Computed values

Formula; Symmetry; Case; Method; Result
K2ZnGeCl6; R3; biaxial ε_∥ = +1.5%, (10-10) plane; PET-OMAD-S (machine-learned potential); softest optical mode frequency at q = 0 (negative if unstable) 41.24 cm-1
MgHg2Zn3Te6; P3m1; -; HSE06; "a 4.473 Å; c-axis length 22.09 Å; mass per unit volume 6.019 g/cm³; mean nearest-neighbour (NN) spacing 2.715 Å; shortest Hg–neighbor distance in the first coordination shell 2.799 Å; distance from Hg to its farthest first-shell neighbor 2.821 Å"